Simulation summary

Q: What does DFT (r2SCAN) give for Ca4NiGa3 (Pmm2, no. 25)?
A: The plasma frequency is 3.33 eV, the vF,rms is 4.28 ×10⁵ m/s, the ρλ is 20.7 ×10⁻¹⁶ Ω m², the lowest plasma frequency ωp is 1.65 eV, the maximum Drude plasma frequency is 4.44 eV and the ρ × λ (best axis) is 12.5 ×10⁻¹⁶ Ω m².

Q: What does DFT (r2SCAN) give for ScTiSnC (P-3m1, no. 164)?
A: The plasma frequency is 3.66 eV, the vF,rms is 3.94 ×10⁵ m/s, the ρλ is 16.4 ×10⁻¹⁶ Ω m², the lowest plasma frequency ωp is 1.87 eV, the maximum Drude plasma frequency is 4.28 eV and the ρ × λ (best axis) is 12.5 ×10⁻¹⁶ Ω m².